Relaxed structures from a DFT study of the C vacancy at the Frank partial of interstitial type in C (Fd-3m)

They can include metastable forms and reference structures, such as a clean host or a free molecule. Learned potentials proposed many of the starting structures, and made any amorphous part.

The defect in the dipole's cell (C623, charge -1, net moment 1 μB), relaxed in r2SCAN:
623
Lattice="13.1884 -13.3421 0.0001 13.2961 13.3421 0.0001 0 0 10.0687" pbc="T T T"
C 16.673 -8.159 0.002
C 16.705 -6.634 0.022
C 12.287 -6.461 0.006
C 18.187 -6.269 0.041
C 9.331 -6.069 0.003
C 13.766 -5.959 0.016
C 9.317 -4.503 0.024
C 13.782 -4.416 0.034
C 10.798 -3.914 0.038
C 15.281 -3.948 0.043
C 21.258 -2.558 -0.001
C 15.329 2.367 0.043
C 15.318 3.935 0.026
C 12.339 4.425 0.038
C 16.796 4.533 0.011
C 12.348 5.965 0.019
C 7.93 6.236 0.05
C 13.824 6.472 0.003
C 9.41 6.618 0.032
C 9.438 8.145 0.015
C 18.223 -4.716 0.051
C 19.718 -4.402 0.053
C 19.772 -2.891 0.1
C 15.312 -2.378 0.057
C 10.79 -2.345 0.067
C 7.784 -1.94 0.079
C 16.822 -1.908 0.054
C 12.301 -1.815 0.067
C 12.308 -0.248 0.093
C 13.811 0.261 0.076
C 13.823 1.829 0.061
C 9.322 1.919 0.117
C 10.824 2.388 0.084
C 6.369 2.737 0.089
C 10.845 3.952 0.057
C 6.425 4.315 0.068
C 7.902 4.679 0.065
C 9.331 0.304 0.18
C 7.853 -0.167 0.288
C 5.327 -0.901 1.011
C 3.871 -0.722 1.08
C 3.861 0.713 1.102
C 12.983 -12.577 1.181
C 15.844 -10.585 1.212
C 11.576 -10.531 1.212
C 13 -10.009 1.219
C 8.629 -8.697 1.231
C 13.012 -8.494 1.24
C 10.089 -8.067 1.241
C 14.474 -8.013 1.25
C 7.138 -6.299 1.243
C 7.118 -4.744 1.244
C 4.119 -3.132 1.193
C 23.442 -2.759 1.238
C 5.549 -2.387 1.183
C 23.545 -1.255 1.211
C 22.195 -0.715 1.199
C 22.171 0.72 1.181
C 20.688 0.884 1.15
C 2.525 1.258 1.155
C 24.895 1.274 1.187
C 20.527 2.4 1.202
C 4.153 3.112 1.227
C 21.97 3.143 1.212
C 18.999 4.768 1.24
C 18.976 6.323 1.239
C 16.037 6.554 1.25
C 16.015 8.083 1.231
C 13.091 8.501 1.24
C 17.472 8.714 1.219
C 13.094 10.016 1.219
C 14.515 10.539 1.2
C 14.481 12.074 1.167
C 13.097 12.584 1.183
C 17.394 -8.731 1.259
C 18.916 -6.864 1.307
C 10.075 -6.534 1.258
C 14.497 -6.491 1.27
C 15.981 -6.062 1.283
C 11.548 -5.961 1.27
C 20.425 -4.976 1.313
C 16.013 -4.513 1.298
C 11.547 -4.413 1.29
C 17.499 -4.104 1.308
C 8.571 -4.032 1.287
C 13.045 -3.89 1.298
C 21.958 -3.128 1.257
C 17.594 -2.51 1.316
C 8.539 -2.416 1.326
C 13.058 -2.334 1.317
C 19.104 -2.29 1.324
C 10.043 -1.831 1.336
C 14.584 -1.835 1.317
C 14.608 -0.268 1.322
C 16.178 0.257 1.292
C 11.571 1.847 1.34
C 16.124 1.838 1.294
C 13.082 2.347 1.317
C 17.618 2.392 1.272
C 13.084 3.902 1.298
C 17.562 4.042 1.262
C 8.622 4.084 1.332
C 14.576 4.429 1.281
C 10.112 4.505 1.313
C 5.698 4.927 1.306
C 14.567 5.976 1.264
C 10.134 6.054 1.293
C 11.617 6.493 1.275
C 7.206 6.829 1.314
C 11.633 8.015 1.256
C 8.721 8.711 1.278
C 10.068 -0.235 1.399
C 11.568 0.275 1.361
C 7.086 2.09 1.418
C 8.585 2.495 1.368
C 7.12 0.433 1.663
C 5.729 -0.067 2.159
C 4.631 1.047 2.348
C 13.661 -12.065 2.44
C 3.353 -2.727 2.44
C 3.244 -1.241 2.371
C 21.395 -1.049 2.449
C 1.852 -0.752 2.411
C 24.24 -0.751 2.45
C 20.241 0.179 2.394
C 1.845 0.756 2.418
C 24.234 0.76 2.439
C 22.845 1.251 2.425
C 12.424 12.072 2.449
C 13.705 -10.527 2.471
C 10.857 -10.032 2.475
C 15.15 -10.047 2.478
C 10.835 -8.527 2.495
C 15.191 -8.548 2.504
C 16.675 -8.156 2.52
C 12.286 -7.985 2.504
C 7.872 -6.734 2.503
C 16.707 -6.629 2.54
C 12.29 -6.457 2.524
C 9.333 -6.067 2.521
C 13.77 -5.955 2.533
C 9.318 -4.502 2.541
C 6.382 -4.314 2.49
C 6.323 -2.758 2.478
C 21.239 -2.534 2.516
C 4.861 2.517 2.479
C 22.74 2.74 2.465
C 19.796 2.804 2.499
C 15.332 3.924 2.536
C 19.737 4.348 2.498
C 16.809 4.515 2.522
C 21.189 5.073 2.495
C 12.349 5.965 2.535
C 16.784 6.086 2.507
C 13.825 6.472 2.519
C 18.243 6.759 2.496
C 13.82 7.997 2.5
C 9.436 8.146 2.534
C 18.218 8.294 2.484
C 10.915 8.547 2.514
C 15.268 8.543 2.485
C 10.949 10.048 2.493
C 15.238 10.046 2.461
C 12.39 10.533 2.476
C 18.189 -6.261 2.562
C 18.222 -4.7 2.574
C 13.789 -4.411 2.551
C 19.701 -4.358 2.598
C 10.801 -3.913 2.554
C 15.294 -3.942 2.559
C 19.751 -2.781 2.581
C 15.339 -2.368 2.57
C 10.794 -2.344 2.582
C 7.784 -1.941 2.596
C 16.886 -1.905 2.574
C 12.311 -1.814 2.58
C 12.326 -0.251 2.599
C 16.977 -0.311 2.564
C 13.856 0.259 2.58
C 13.846 1.823 2.568
C 9.322 1.918 2.633
C 18.414 1.979 2.595
C 10.826 2.387 2.599
C 15.361 2.351 2.552
C 6.369 2.738 2.607
C 10.845 3.951 2.573
C 6.424 4.316 2.586
C 12.341 4.424 2.554
C 7.902 4.68 2.584
C 7.928 6.238 2.571
C 9.409 6.619 2.551
C 9.331 0.304 2.696
C 7.853 -0.167 2.805
C 18.687 0.304 2.832
C 5.327 -0.901 3.528
C 3.871 -0.721 3.597
C 3.861 0.713 3.619
C 20.812 0.952 3.637
C 12.987 -12.576 3.7
C 15.844 -10.585 3.73
C 11.579 -10.528 3.73
C 13.002 -10.007 3.736
C 4.119 -3.132 3.71
C 23.441 -2.757 3.749
C 5.549 -2.387 3.7
C 23.558 -1.255 3.703
C 22.22 -0.706 3.68
C 22.24 0.736 3.666
C 2.525 1.259 3.672
C 24.901 1.277 3.705
C 20.573 2.432 3.741
C 4.153 3.113 3.744
C 21.988 3.158 3.739
C 16.016 8.083 3.745
C 17.473 8.714 3.735
C 13.095 10.016 3.735
C 14.516 10.54 3.717
C 14.482 12.075 3.685
C 13.1 12.585 3.7
C 8.639 -8.688 3.751
C 17.394 -8.729 3.777
C 13.014 -8.491 3.758
C 10.093 -8.062 3.759
C 14.476 -8.01 3.767
C 18.916 -6.859 3.825
C 10.077 -6.532 3.776
C 14.499 -6.486 3.788
C 7.138 -6.297 3.761
C 15.986 -6.055 3.801
C 11.549 -5.959 3.787
C 20.417 -4.955 3.833
C 7.119 -4.743 3.762
C 16.017 -4.5 3.818
C 11.548 -4.412 3.807
C 17.508 -4.087 3.835
C 8.571 -4.032 3.803
C 13.046 -3.889 3.814
C 21.948 -3.118 3.77
C 8.54 -2.416 3.842
C 13.06 -2.334 3.83
C 14.587 -1.834 3.83
C 14.609 -0.267 3.83
C 16.162 0.253 3.835
C 16.116 1.847 3.813
C 13.084 2.346 3.826
C 17.599 2.449 3.821
C 13.085 3.902 3.809
C 8.622 4.085 3.849
C 17.551 4.06 3.789
C 14.577 4.428 3.792
C 10.111 4.505 3.83
C 18.997 4.775 3.763
C 5.698 4.93 3.824
C 14.567 5.976 3.776
C 10.133 6.055 3.81
C 18.976 6.326 3.758
C 11.617 6.493 3.792
C 16.037 6.553 3.762
C 7.203 6.837 3.833
C 11.633 8.016 3.773
C 13.091 8.501 3.756
C 8.715 8.72 3.794
C 17.563 -2.481 3.861
C 19.048 -2.087 3.928
C 10.044 -1.831 3.851
C 10.069 -0.236 3.91
C 11.572 0.275 3.869
C 11.572 1.846 3.85
C 7.085 2.09 3.935
C 8.585 2.494 3.884
C 7.119 0.433 4.179
C 19.046 -0.373 4.256
C 5.728 -0.067 4.677
C 20.399 0.094 4.791
C 3.244 -1.241 4.888
C 21.474 -1.036 4.937
C 1.853 -0.752 4.929
C 1.846 0.756 4.937
C 4.631 1.047 4.865
C 22.851 1.251 4.946
C 13.662 -12.064 4.959
C 13.706 -10.526 4.989
C 10.861 -10.032 4.996
C 15.151 -10.046 4.995
C 10.837 -8.526 5.014
C 15.192 -8.546 5.021
C 16.676 -8.154 5.037
C 12.287 -7.985 5.022
C 7.871 -6.734 5.022
C 12.289 -6.458 5.041
C 9.333 -6.067 5.038
C 6.382 -4.313 5.008
C 6.322 -2.757 4.995
C 3.353 -2.726 4.957
C 21.246 -2.514 5.029
C 24.238 -0.75 4.964
C 24.237 0.761 4.962
C 4.861 2.517 4.996
C 22.748 2.741 4.988
C 19.786 2.791 5.019
C 15.318 3.935 5.05
C 19.729 4.346 5.018
C 16.794 4.538 5.038
C 21.189 5.072 5.015
C 12.348 5.965 5.05
C 16.777 6.096 5.023
C 13.824 6.472 5.033
C 18.241 6.763 5.014
C 13.82 7.997 5.015
C 9.434 8.15 5.049
C 18.217 8.297 5.001
C 10.914 8.549 5.03
C 15.268 8.543 5
C 15.238 10.046 4.977
C 10.948 10.051 5.008
C 12.39 10.533 4.992
C 12.423 12.072 4.965
C 16.708 -6.625 5.057
C 18.19 -6.255 5.079
C 13.768 -5.956 5.05
C 18.219 -4.687 5.093
C 9.318 -4.502 5.058
C 13.783 -4.414 5.069
C 19.692 -4.326 5.109
C 10.8 -3.913 5.071
C 15.282 -3.944 5.08
C 19.745 -2.733 5.133
C 15.31 -2.376 5.098
C 10.792 -2.344 5.097
C 7.784 -1.94 5.112
C 16.814 -1.906 5.124
C 12.305 -1.814 5.094
C 12.314 -0.249 5.108
C 13.824 0.261 5.09
C 13.826 1.828 5.08
C 9.321 1.918 5.148
C 18.325 1.99 5.11
C 10.824 2.387 5.113
C 15.331 2.364 5.066
C 6.369 2.738 5.123
C 10.844 3.951 5.088
C 6.424 4.316 5.103
C 12.339 4.425 5.068
C 7.901 4.681 5.101
C 7.927 6.242 5.086
C 9.408 6.621 5.067
C 16.8 -0.28 5.173
C 9.33 0.304 5.21
C 7.853 -0.168 5.32
C 18.254 0.212 5.362
C 5.326 -0.901 6.045
C 3.871 -0.721 6.115
C 3.86 0.713 6.137
C 20.755 0.906 6.136
C 12.985 -12.577 6.221
C 15.844 -10.585 6.247
C 11.579 -10.529 6.25
C 4.118 -3.131 6.227
C 5.549 -2.386 6.218
C 23.562 -1.253 6.227
C 22.226 -0.707 6.203
C 22.212 0.729 6.184
C 2.525 1.259 6.191
C 24.898 1.276 6.227
C 20.546 2.404 6.249
C 14.516 10.539 6.234
C 14.482 12.074 6.202
C 13.098 12.584 6.218
C 13.002 -10.008 6.255
C 8.633 -8.695 6.268
C 17.394 -8.729 6.293
C 13.013 -8.492 6.275
C 10.091 -8.066 6.277
C 14.475 -8.011 6.284
C 18.916 -6.857 6.34
C 10.075 -6.534 6.294
C 14.497 -6.488 6.305
C 7.136 -6.297 6.278
C 15.982 -6.056 6.319
C 11.547 -5.962 6.304
C 20.415 -4.944 6.346
C 7.118 -4.743 6.279
C 16.009 -4.503 6.338
C 11.544 -4.415 6.324
C 8.57 -4.032 6.321
C 13.038 -3.892 6.332
C 21.952 -3.115 6.287
C 23.443 -2.755 6.266
C 13.046 -2.337 6.349
C 16.05 1.867 6.33
C 13.069 2.35 6.343
C 17.546 2.486 6.324
C 4.154 3.113 6.261
C 21.98 3.147 6.255
C 13.077 3.905 6.326
C 17.528 4.079 6.299
C 14.567 4.435 6.309
C 10.111 4.505 6.346
C 18.989 4.777 6.279
C 5.699 4.93 6.34
C 14.562 5.98 6.293
C 10.134 6.055 6.325
C 18.973 6.328 6.275
C 11.617 6.493 6.308
C 16.032 6.56 6.279
C 7.201 6.842 6.343
C 11.633 8.016 6.289
C 16.013 8.086 6.263
C 13.091 8.501 6.273
C 8.716 8.723 6.307
C 17.471 8.715 6.252
C 13.095 10.016 6.252
C 17.497 -4.089 6.357
C 17.531 -2.486 6.393
C 8.539 -2.416 6.359
C 10.041 -1.831 6.368
C 14.552 -1.836 6.353
C 14.532 -0.259 6.354
C 10.065 -0.235 6.426
C 11.559 0.276 6.385
C 16 0.261 6.362
C 11.564 1.848 6.367
C 8.586 2.494 6.401
C 8.622 4.083 6.365
C 19.015 -2.087 6.495
C 7.086 2.09 6.452
C 7.12 0.433 6.696
C 18.94 -0.373 6.851
C 5.729 -0.067 7.194
C 20.327 0.073 7.319
C 3.243 -1.241 7.406
C 1.851 -0.752 7.447
C 4.631 1.047 7.383
C 13.659 -12.066 7.478
C 13.705 -10.527 7.507
C 10.856 -10.036 7.513
C 15.15 -10.047 7.513
C 10.834 -8.53 7.531
C 15.191 -8.548 7.538
C 12.285 -7.987 7.539
C 7.869 -6.736 7.538
C 6.382 -4.313 7.525
C 6.322 -2.757 7.512
C 3.352 -2.726 7.475
C 21.245 -2.528 7.545
C 21.446 -1.049 7.452
C 24.238 -0.751 7.484
C 1.844 0.756 7.455
C 24.222 0.758 7.481
C 22.825 1.244 7.467
C 4.861 2.516 7.513
C 22.739 2.735 7.505
C 19.768 2.778 7.523
C 19.722 4.339 7.53
C 21.184 5.068 7.529
C 16.772 6.101 7.541
C 18.239 6.765 7.531
C 13.819 7.998 7.534
C 18.216 8.297 7.519
C 10.916 8.548 7.546
C 15.267 8.543 7.519
C 10.95 10.049 7.525
C 15.237 10.046 7.496
C 12.39 10.533 7.509
C 12.423 12.072 7.484
C 16.675 -8.156 7.554
C 16.706 -6.628 7.574
C 12.287 -6.46 7.558
C 18.19 -6.26 7.595
C 9.331 -6.069 7.555
C 13.765 -5.958 7.568
C 18.219 -4.695 7.608
C 9.316 -4.503 7.576
C 13.778 -4.417 7.587
C 19.696 -4.34 7.622
C 10.796 -3.915 7.589
C 15.275 -3.947 7.598
C 15.293 -2.377 7.618
C 10.788 -2.345 7.616
C 7.784 -1.94 7.63
C 16.793 -1.899 7.637
C 12.293 -1.816 7.614
C 12.294 -0.247 7.63
C 16.671 -0.239 7.634
C 13.776 0.262 7.613
C 13.803 1.834 7.601
C 18.246 2.023 7.581
C 10.823 2.388 7.632
C 15.301 2.379 7.585
C 6.369 2.737 7.64
C 15.305 3.945 7.569
C 10.844 3.952 7.607
C 6.425 4.315 7.619
C 12.337 4.426 7.587
C 16.783 4.551 7.554
C 7.902 4.679 7.614
C 12.347 5.966 7.568
C 7.928 6.237 7.599
C 13.822 6.473 7.553
C 9.409 6.619 7.581
C 9.437 8.147 7.565
C 19.75 -2.76 7.664
C 9.331 0.304 7.729
C 9.321 1.918 7.667
C 7.854 -0.167 7.839
C 18.036 0.384 7.855
C 5.327 -0.901 8.563
C 3.871 -0.722 8.632
C 12.978 -12.578 8.738
C 4.118 -3.132 8.745
C 5.549 -2.386 8.735
C 23.556 -1.257 8.741
C 22.215 -0.719 8.723
C 3.861 0.713 8.654
C 22.178 0.716 8.707
C 20.706 0.873 8.68
C 2.525 1.258 8.707
C 24.886 1.273 8.745
C 14.479 12.074 8.721
C 13.094 12.584 8.737
C 15.844 -10.586 8.764
C 11.574 -10.532 8.767
C 13 -10.01 8.772
C 8.629 -8.7 8.783
C 17.394 -8.731 8.81
C 13.011 -8.494 8.792
C 10.088 -8.069 8.793
C 14.474 -8.013 8.801
C 10.073 -6.536 8.81
C 14.496 -6.49 8.822
C 7.136 -6.298 8.794
C 15.982 -6.059 8.835
C 11.545 -5.963 8.821
C 7.118 -4.743 8.796
C 11.543 -4.416 8.842
C 8.57 -4.032 8.838
C 21.958 -3.127 8.805
C 23.444 -2.76 8.782
C 16.028 1.875 8.843
C 20.534 2.387 8.759
C 17.532 2.525 8.82
C 4.153 3.112 8.778
C 21.972 3.139 8.765
C 13.078 3.906 8.849
C 17.521 4.088 8.812
C 14.568 4.435 8.832
C 18.987 4.777 8.791
C 14.563 5.979 8.815
C 10.134 6.054 8.843
C 18.973 6.327 8.79
C 11.617 6.493 8.826
C 16.033 6.557 8.801
C 11.633 8.016 8.807
C 16.014 8.085 8.783
C 13.091 8.501 8.791
C 8.721 8.711 8.822
C 17.472 8.715 8.771
C 13.094 10.016 8.77
C 14.514 10.539 8.752
C 18.916 -6.866 8.855
C 20.424 -4.978 8.855
C 16.011 -4.506 8.852
C 17.504 -4.095 8.866
C 13.035 -3.894 8.85
C 17.553 -2.491 8.9
C 8.539 -2.416 8.877
C 13.041 -2.34 8.869
C 10.041 -1.831 8.888
C 14.542 -1.84 8.872
C 14.5 -0.26 8.872
C 10.065 -0.235 8.95
C 11.56 0.276 8.911
C 15.928 0.253 8.856
C 11.565 1.848 8.891
C 13.07 2.351 8.868
C 8.586 2.494 8.919
C 8.623 4.084 8.882
C 10.111 4.505 8.864
C 5.698 4.927 8.856
C 7.206 6.827 8.853
C 19.077 -2.136 9.035
C 7.086 2.09 8.969
C 7.121 0.433 9.214
C 18.141 0.3 9.496
C 19.146 -0.709 9.743
C 5.729 -0.067 9.711
C 3.243 -1.241 9.923
C 20.375 -0.011 9.93
C 4.631 1.047 9.9
C 13.66 -12.066 9.993
C 13.704 -10.528 10.023
C 10.852 -10.039 10.028
C 15.149 -10.048 10.029
C 10.831 -8.531 10.047
C 6.382 -4.314 10.042
C 6.322 -2.757 10.029
C 3.352 -2.727 9.992
C 21.479 -1.071 9.998
C 1.852 -0.752 9.963
C 24.223 -0.752 10.007
C 16.776 -0.268 10.022
C 1.845 0.756 9.97
C 24.209 0.756 10
C 22.804 1.239 9.99
C 18.321 1.972 10.003
C 4.861 2.516 10.03
C 22.73 2.732 10.02
C 19.772 2.778 10.018
C 19.725 4.338 10.039
C 21.184 5.067 10.043
C 18.241 6.761 10.049
C 18.217 8.296 10.037
C 15.268 8.543 10.038
C 10.949 10.05 10.045
C 15.237 10.045 10.014
C 12.388 10.533 10.028
C 12.414 12.072 10.004
C 15.19 -8.55 10.055
C 12.284 -7.988 10.056
C 7.869 -6.736 10.054
C 16.778 6.093 10.065
C 13.82 7.997 10.053
C 10.916 8.548 10.065
